Simulation summary

InGaZnO4 in the amorphous phase, O atom (bonded to 1 In and 2 Ga; 3.88 Å from the defect) at interstitial H (charge -1; as a hydroxyl; nearest metals In at 2.5 Å, Ga at 2.6 Å, Ga at 2.7 Å, In at 2.8 Å and Ga at 2.9 Å)
functional: LAK on r²SCAN geometries
remark: such values missed their lab check; a learned potential made the glass; metals trap two of the electrons, and in HSE06 such forms are almost never as stable as charge +1
quadrupole coupling C_Q of ¹⁷O: 5.51 MHz

a-InGaZnO (In:Ga:Zn = 2:1:1), O atom (bonded to 3 In and 1 Zn; 3.36 Å from the defect) at an O vacancy holding one H (charge +1; as H on metal; the missing O was bonded to 2 In and 2 Zn; nearest metals Zn at 1.8 Å, Zn at 2.0 Å, In at 2.3 Å, In at 2.6 Å and Ga at 3.4 Å)
functional: r2SCAN meta-GGA
remark: such values missed their lab check; a learned potential made the glass
quadrupole coupling C_Q of ¹⁷O: 3.80 MHz
field-gradient asymmetry η: 0.06